{"formula": "tetragonal Na2RuClBr5", "sg": "I4mm, tetragonal", "xc": "DFT-PBEsol", "remark": "without LO-TO splitting", "highest Γ-point phonon frequency [cm⁻¹]": 318}
{"formula": "BaZnOTe", "sg": "P3m1", "xc": "HISS+SOC", "B_0 [GPa]": 49}
{"formula": "K2AgSb", "sg": "Cmcm", "case": "-0.75% uniaxial strain along [100]", "xc": "vdW-DF3-opt1", "elastic strain energy [meV per atom]": 0.281, "axial stress under uniaxial loading (tensile positive) [GPa]": -0.307}
{"formula": "tetragonal Ag2CdSe4", "sg": "I41/a, tetragonal", "xc": "DFT (r2SCAN)", "remark": "doubtful: the cell's symmetry or starting geometry may have kept it from a lower structure; without LO-TO splitting", "highest Γ-point phonon frequency [cm⁻¹]": 241}